crystal; space group; case; theory; remark; result
Al3Ru2; I4/mmm, No. 139; random substitution of ruthenium by aluminum, defect-to-lattice-site ratio 3.0:100, corresponding to 8% of the ruthenium positions; PBEsol; -; "typical spacing from one ruthenium atom to the closest other ruthenium atom 3.03 angstrom; typical nearest-neighbor distance from Ru to Al 2.50 angstrom; typical spacing from one aluminum atom to the closest other aluminum atom 2.68 angstrom"
amorphous phase of Ru20Si80; -; amorphized by a melt-quench cycle; PBEsol; "not fully relaxed; a learned potential made the glass"; "typical nearest-neighbor distance rNN among Ru atoms 2.95 angstrom; typical nearest-neighbour distance from Ru to Si 2.37 angstrom; typical nearest-neighbor distance rNN among Si atoms 2.38 angstrom"